Simulation summary

the reaction CH3N* → CH2N* + H* on N/Ti-terminated TiN(100) by rev-vdW-DF2 (remark: not checked against measurements) => reaction energy relative to isolated adsorbed species, without coadsorbate interactions 0.76 eV